| Crystal | Symmetry | Theory | Enthalpy of formation [eV per atom] |
|---|---|---|---|
| GeNiSi | F-43m | PBE | -0.17 |